Tungsten substituting for germanium in rutile GeO2 (charge +1, spin 1/2, about D2h symmetry, nucleus: O with 3 Ge at 1.85 to 1.92 Å, 4.51 Å from the atom with the most spin, mean of 4 alike) was studied in PBEsol on HSE06 geometries, where its isotropic ¹⁷O hyperfine coupling a equals -3.36 MHz, its axial ¹⁷O hyperfine coupling b (A∥ = a + 2b) equals -0.66 MHz, its quadrupole coupling eQVzz/h of ¹⁷O equals 7.66 MHz and its net spin on the atom (in its Voronoi cell) equals 0.004 electrons.
The magnesium–vacancy complex (Mg_Ti–V_O) in rutile (TiO2) (charge -1, spin 1/2, about C1 symmetry, nucleus: O with 2 Ti at 1.83 to 1.97 Å and 1 Mg at 1.97 Å, 1.97 Å from the atom with the most spin) was studied in DD-PBE0 on HSE06 geometries, where its isotropic ¹⁷O hyperfine coupling a equals 1.90 MHz, its axial ¹⁷O hyperfine coupling b (A∥ = a + 2b) equals -0.44 MHz and its net spin on the atom (in its Voronoi cell) equals -0.005 electrons.
Sulfur substituting for oxygen in baddeleyite (ZrO2) (charge +3, spin 1/2, on the O site with 3 Zr at a mean 2.09 Å, about C1 symmetry, nucleus: O with 3 Zr at 2.11 to 2.27 Å and 1 S at 2.20 Å, 2.2 Å from the atom with the most spin) was studied in HSE06 hybrid DFT (remark: this charge is never the stable one), where its isotropic ¹⁷O hyperfine coupling a equals -29.1 MHz, its axial ¹⁷O hyperfine coupling b (A∥ = a + 2b) equals -21.2 MHz, its quadrupole coupling eQVzz/h of ¹⁷O equals -3.28 MHz, its field-gradient asymmetry η equals 0.67, its net spin on the atom (in its Voronoi cell) equals 0.127 electrons and its net s spin on the atom (in its PAW sphere) equals 0.004 electrons.
The magnesium–sulfur complex (Mg_Hf–S_O) in baddeleyite-type HfO2 (charge -1, spin 1/2, on the O site with 3 Hf at a mean 2.08 Å, about C1 symmetry, nucleus: O with 3 Hf at 2.08 to 2.14 Å, 3.0 Å from the atom with the most spin) was studied in r²SCAN on HSE06 geometries (remark: this charge is never the stable one; in a test radical the isotropic part was over 25% off the all-electron value), where its isotropic ¹⁷O hyperfine coupling a equals -9.32 MHz and its axial ¹⁷O hyperfine coupling b (A∥ = a + 2b) equals -4.48 MHz.
Within HSE06 hybrid DFT, Co on Si's site in Si2N2O in Cmc21 (charge -2, spin 3/2, about C1 symmetry, nucleus: O with 1 Si at 1.56 Å and 1 Co at 1.87 Å, 1.87 Å from the atom with the most spin) is found to have an isotropic ¹⁷O hyperfine coupling a of -14.5 MHz, an axial ¹⁷O hyperfine coupling b (A∥ = a + 2b) of -1.98 MHz, a quadrupole coupling eQVzz/h of ¹⁷O of -2.53 MHz, a field-gradient asymmetry η of 0.28, a net spin on the atom (in its Voronoi cell) of 0.076 electrons and a net s spin on the atom (in its PAW sphere) of 0.005 electrons.
Scandium substituting for aluminum in sapphire (Al2O3) (charge -1, spin 1/2, about C1 symmetry, nucleus: O with 3 Al at 1.81 to 1.95 Å and 1 Sc at 2.19 Å, 2.19 Å from the atom with the most spin, the highest in isotropic coupling's size of 3 such) was studied in HSE06 hybrid DFT, where its isotropic ¹⁷O hyperfine coupling a equals -7.62 MHz, its axial ¹⁷O hyperfine coupling b (A∥ = a + 2b) equals -1.52 MHz, its quadrupole coupling eQVzz/h of ¹⁷O equals 2.93 MHz, its field-gradient asymmetry η equals 0.73, its net spin on the atom (in its Voronoi cell) equals 0.019 electrons and its net s spin on the atom (in its PAW sphere) equals 0.001 electrons.
Within r²SCAN on HSE06 geometries, the yttrium–hydrogen complex (Y_Hf–H_i) in zircon-type HfSiO4 (charge -1, spin 1/2, about C1 symmetry, nucleus: O with 1 Si at 1.65 Å and 2 Hf at 2.13 to 2.20 Å, 2.11 Å from the atom with the most spin) (remark: this charge is never the stable one; in a test radical the isotropic part was over 25% off the all-electron value) is found to have an isotropic ¹⁷O hyperfine coupling a of -35.0 MHz and an axial ¹⁷O hyperfine coupling b (A∥ = a + 2b) of -9.25 MHz.
Within PBEsol on HSE06 geometries, N on O's site next to Sc on Hf's site in HfZrO4 in Pc (polar orthorhombic phase, Hf and Zr in alternate (001) planes, charge +3, spin 1/2, on the O site with 2 Hf and 1 Zr at a mean 2.11 Å, about C1 symmetry, nucleus: O with 1 N at 1.35 Å, 1 Sc at 2.25 Å and 2 Zr at 2.31 to 2.45 Å, 1.35 Å from the atom with the most spin) is found to have an isotropic ¹⁷O hyperfine coupling a of -9.77 MHz, an axial ¹⁷O hyperfine coupling b (A∥ = a + 2b) of -26.0 MHz, a quadrupole coupling eQVzz/h of ¹⁷O of -11.6 MHz and a net spin on the atom (in its Voronoi cell) of 0.150 electrons.
B on Mg's site next to Sc on Mg's site in MgO in Fm-3m (charge +1, spin 1/2, about Cs symmetry, nucleus: O with 4 Mg at 1.98 to 2.12 Å and 1 Sc at 2.04 Å, 2.76 Å from the atom with the most spin, mean of 2 alike) was studied in PBEsol on HSE06 geometries, where its isotropic ¹⁷O hyperfine coupling a equals -46.7 MHz, its axial ¹⁷O hyperfine coupling b (A∥ = a + 2b) equals -4.42 MHz, its quadrupole coupling eQVzz/h of ¹⁷O equals 1.25 MHz and its net spin on the atom (in its Voronoi cell) equals 0.043 electrons.
Within DD-PBE0 on HSE06 geometries, the iron–sulfur complex (Fe_Ga–S_O) in beta-Ga2O3 (charge 0, spin 5/2, on the O site with 3 Ga at a mean 1.91 Å and the Ga site with 6 O at a mean 2.00 Å, about C1 symmetry, nucleus: O with 3 Ga at 1.86 to 2.10 Å and 1 Fe at 2.01 Å, 2.01 Å from the atom with the most spin) is found to have an isotropic ¹⁷O hyperfine coupling a of -9.26 MHz, an axial ¹⁷O hyperfine coupling b (A∥ = a + 2b) of -2.61 MHz, a quadrupole coupling eQVzz/h of ¹⁷O of -2.59 MHz and a net spin on the atom (in its Voronoi cell) of 0.093 electrons.
Iridium substituting for titanium in tetragonal TiSrO3 (charge +2, spin 3/2, about C1 symmetry, nucleus: O with 2 Ti at 1.91 to 2.01 Å and 2 Sr at 2.70 to 2.72 Å, 4.31 Å from the atom with the most spin, mean of 6 alike) was studied in DD-PBE0 on HSE06 geometries (remark: some of the distortion may be the host's own), where its isotropic ¹⁷O hyperfine coupling a equals -0.32 MHz, its axial ¹⁷O hyperfine coupling b (A∥ = a + 2b) equals -0.55 MHz, its quadrupole coupling eQVzz/h of ¹⁷O equals -0.89 MHz and its net spin on the atom (in its Voronoi cell) equals 0.008 electrons.
Sn on Si's site next to interstitial Na in α-quartz SiO2 in P3221 (charge 0, spin 1/2, about C1 symmetry, nucleus: O with 2 Si at 1.61 to 1.62 Å, 3.46 Å from the atom with the most spin) was studied in r²SCAN on HSE06 geometries (remark: in a test radical the isotropic part was over 25% off the all-electron value), where its isotropic ¹⁷O hyperfine coupling a equals -16.7 MHz and its axial ¹⁷O hyperfine coupling b (A∥ = a + 2b) equals -2.00 MHz.